DFT results

HSE run on InB2Al2P5 (space group No. 20) finished: calculated E_g (direct) = 1.275 eV